{"compound": "TaPd", "space_group": "P4/mmm", "system": "(101) surface, 11.5 Å film", "method": "mBEEF", "remark": "doubtful: it includes the strain energy of another functional's geometry", "specific surface energy [J/m²]": 2.2}
{"compound": "SrAg2Zn(11-20)", "space_group": "No. 166", "system": "6.8 Å film", "method": "DFT (PBEsol)", "specific surface energy [J/m²]": 0.8}
{"compound": "LaZrTe3(110)", "space_group": "No. 12", "system": "7.8 Å film", "method": "DFT (PBEsol)", "specific surface energy [J/m²]": 0.6}
{"compound": "ScZr2Ni2(100)", "space_group": "No. 127", "system": "7.3 Å film", "method": "MACE-MPA-0 (machine-learned potential)", "specific surface energy [J/m²]": 1.5}